Computed values

We ran PBEsol on r2SCAN geometries on bismuth diffusing by the vacancy mechanism in RuAl (Pm-3m, #221) (on Al's site, paired with a vacancy of Al) (remark: not checked against measurements; a structure wasn't relaxed in its final electronic state; the vacancy wasn't relaxed in its final electronic state; in the lowest pair an atom of Ru has filled the Al vacancy and left its own site empty) and found that its Eb(solute–vacancy), with Eb > 0 for attraction is 0.57 eV.

We ran HSE06 on r2SCAN geometries on an In atom (bonded to 5 O; to 6 O without the defect; 2.33 Å from the defect) at an O vacancy holding two H (charge +2; as one H on metal and a hydroxyl; the missing O was bonded to 2 In and 2 Ga; nearest metals Ga at 1.7 Å, In at 2.3 Å, In at 2.4 Å, Ga at 2.6 Å and In at 3.5 Å) in amorphous indium gallium zinc oxide with an atomic ratio of In:Ga:Zn = 3:2:1 (remark: such values missed their lab check, which had only other elements; a learned potential made the glass) and found that its ¹¹⁵In quadrupolar coupling constant C_Q is -222 MHz.

We ran optB88-vdW on rev-vdW-DF2 geometries on an ordered monolayer of the phosphonic acid C6H7O3P (R-PO(OH)2 → RPO3H* + ½ H2, R = phenyl) on clean rhodium (111) surface (4.6 molecules per nm², 2 per cell) (remark: this kind of calculation missed its lab check; such changes were mostly too negative; noisy by about 0.05 eV) and found that its work function change upon coating is -2.34 eV.

We ran B2GP-PLYP-D3(BJ)//ωB97X-D3(BJ) on the gas-phase ion-pair formation e⁻ + Zr(OMe)4(NHMe2) → Zr(OMe)4⁻ + HNMe2⁺ + e⁻ (remark: not checked against measurements) and found that its thermochemical threshold at 0 K is 9.54 eV.